DFT results

| Compound | Space group | Functional | Remark | Formation energy [eV/atom] |
|---|---|---|---|---|
| Cd2YSbO6 | R3, no. 146 | DFT (LDA) | - | -2.21 |
| TiCu3S4 | I-42m | PET-MAD-S 1.6 (machine-learned potential) | - | -0.78 |
| HfGe | Cmcm, no. 63 | DFT-r2SCAN | - | -0.67 |
| ordered Al0.5In0.5P | Cm, no. 8 | r2SCAN-L | doubtful: it includes the strain energy of another functional's geometry | -0.52 |
| CrC | Cmcm | DFT-r2SCAN | - | 0.40 |
| Mg6TeS4Se | Cm, no. 8 | DFT-r2SCAN | - | -1.52 |
| Nb3Rh | Pm-3n | DFT-HSE06 | doubtful: it includes the strain energy of another functional's geometry | -0.40 |
| ZnGa2PbN4 | Pmm2 | DFT-PBEsol | - | -0.02 |
| BaZnO2 | Cmcm | DFT (LDA) | - | -2.55 |
| Hg4ZnSe2Te3 | Imm2, no. 44 | rev-vdW-DF2 | - | -0.24 |
| SnPbGe2CSi3 | Pm, no. 6 | MACE-MPA-0 (machine-learned potential) | doubtful: it relaxed to a cell whose proportions differ from the given one's by over 8% | 0.34 |
| TaRe2S5Se | P3m1, no. 156 | DFT-PBEsol | doubtful: it includes the strain energy of another functional's geometry | -0.59 |
| MgZr2O5 | Cmcm, no. 63 | DFT-PBEsol | doubtful: two programs disagree under PBEsol | -3.28 |
| Hf2ZrTi3Nb3Ga3 | Cmm2, no. 35 | DFT-r2SCAN | - | -0.28 |
| ZrWGeS6 | P3m1, no. 156 | TPSS | doubtful: it includes the strain energy of another functional's geometry | -0.70 |
| La2Ni4ZnGe3 | P-4m2 | optB88-vdW | doubtful: it includes the strain energy of another functional's geometry | -0.65 |